Simulation summary

DFT-r2SCAN gives TaSi<sub>2</sub>N<sub>4</sub> (No. 160) a net magnetic moment μ of 0.00 μB/atom.
DFT-HSE06 gives the lithium aluminum tin oxide LiAlSn<sub>3</sub>O<sub>8</sub> (No. 186) a net magnetic moment μ of 0.00 μB/atom.
DFT-r2SCAN predicts that the rhenium cobalt silicide ReCoSi<sub>3</sub> (No. 60) has a net magnetic moment μ of 0.00 μB/atom.
r2SCAN+D4 predicts that the titanium selenide Ti<sub>3</sub>Se<sub>4</sub> (No. 176) (remark: the magnetic order is undecided) has a net magnetic moment μ of 0.00 μB/atom.
DFT-r2SCAN predicts that IrB (F-43m) has a net magnetic moment μ of 0.00 μB/atom.
DFT-r2SCAN predicts that the magnesium scandium tungsten nitride MgSc<sub>2</sub>WN<sub>4</sub> (No. 194) has a net magnetic moment μ of 0.00 μB/atom.
DFT-r2SCAN gives Cs<sub>2</sub>TlCuVTe<sub>4</sub> (No. 33) (remark: the magnetic order is undecided) a net magnetic moment μ of 0.11 μB/atom.
r2SCAN+rVV10 gives SbAsTe<sub>3</sub> (No. 62) a net magnetic moment μ of 0.00 μB/atom.
DFT-r2SCAN gives the nickel beryllium silicide Ni<sub>4</sub>Be<sub>2</sub>Si (No. 139) a net magnetic moment μ of 0.00 μB/atom.
r2SCAN+U predicts that Fe4As2O9 (Pbam) has a net magnetic moment μ of 0.00 μB/atom.
DFT-r2SCAN predicts that Hf2Ni2GaAs (I-42d) has a net magnetic moment μ of 0.00 μB/atom.
DFT-r2SCAN predicts that the Ni-Ga-Al compound Ni<sub>2</sub>Ga<sub>2</sub>Al (No. 164) has a net magnetic moment μ of 0.00 μB/atom.
vdW-DF-cx gives SrSbF (No. 11) a net magnetic moment μ of 0.00 μB/atom.
DFT-HSE06 predicts that Be<sub>4</sub>AlAsSe<sub>4</sub> (No. 36) has a net magnetic moment μ of 0.00 μB/atom.
DFT-r2SCAN gives Zn2PtO4 (Cmmm) a net magnetic moment μ of 0.00 μB/atom.
r2SCAN+rVV10 predicts that NF<sub>3</sub> (No. 148) has a net magnetic moment μ of 0.00 μB/atom.
DFT-r2SCAN predicts that the Ca-Zn compound CaZn<sub>2</sub> (No. 194) has a net magnetic moment μ of 0.00 μB/atom.
DFT-r2SCAN predicts that Pd6ZnBi (P4/mmm) has a net magnetic moment μ of 0.00 μB/atom.
r2SCAN+rVV10 predicts that Sc<sub>3</sub>BO<sub>6</sub> (No. 36) has a net magnetic moment μ of 0.00 μB/atom.
r2SCANh predicts that Ca2CuWO6 (P-1) has a net magnetic moment μ of 0.00 μB/atom.
DFT-r2SCAN gives the titanium aluminum boride TiAl<sub>2</sub>B<sub>6</sub> (No. 191) a net magnetic moment μ of 0.00 μB/atom.
DFT-r2SCAN predicts that Sc3Si2Se (Pmmn) has a net magnetic moment μ of 0.00 μB/atom.
DFT-r2SCAN gives the Li-Ca-Mg compound LiCa<sub>2</sub>Mg<sub>3</sub> (No. 194) a net magnetic moment μ of 0.00 μB/atom.
DFT-HSE06 gives MnPt3O8 (P2/m) (remark: the magnetic order is undecided) a net magnetic moment μ of 0.00 μB/atom.
r2SCAN+rVV10 predicts that Tb3ZrS6 (Pnnm) (remark: 4f moments left out) has a net magnetic moment μ of 0.00 μB/atom.
DFT-r2SCAN predicts that the Co-Ni-Pt compound Co<sub>4</sub>Ni<sub>4</sub>Pt (No. 139) has a net magnetic moment μ of 1.19 μB/atom.
r2SCAN+rVV10 gives TiNbMoSb<sub>2</sub>Te<sub>5</sub> (No. 8) a net magnetic moment μ of 0.00 μB/atom.
DFT-r2SCAN predicts that the cadmium zinc sulfide CdZn<sub>4</sub>S<sub>5</sub> (No. 160) has a net magnetic moment μ of 0.00 μB/atom.
DFT-r2SCAN gives Li<sub>3</sub>Sc<sub>7</sub>Ge<sub>4</sub>Mo<sub>12</sub>S<sub>42</sub> (No. 1) a net magnetic moment μ of 0.00 μB/atom.
DFT-r2SCAN predicts that the strontium rhodium phosphide SrRh<sub>2</sub>P<sub>2</sub> (No. 139) has a net magnetic moment μ of 0.00 μB/atom.
r2SCAN+rVV10 predicts that ThVO<sub>4</sub>Cl (No. 12) has a net magnetic moment μ of 0.00 μB/atom.
DFT-r2SCAN predicts that CeTiN2 (Pnma) (remark: the magnetic order is undecided) has a net magnetic moment μ of 0.04 μB/atom.